m-phase HfO2(001) film between TiN(111) contacts, Hf atom (bonded to 4 O at 2.02 to 2.22 Å and 1 Ti at 3.09 Å; 1.8 Å from the defect's centre; 2.5 Å into the monoclinic HfO2(001) from the electrode's outer plane) at an O vacancy (0.9 Å outside the electrode's outer plane) in a stack / LAK ΔSCF on r2SCAN geometries (remark: atoms' shifts narrowly missed their lab check; one small model of the interface; the oxide's binding energies are probably too high) / Fermi-referenced Hf 4f binding energy of the solid minus the vacuum-referenced value for HfF4 gas -9.32 eV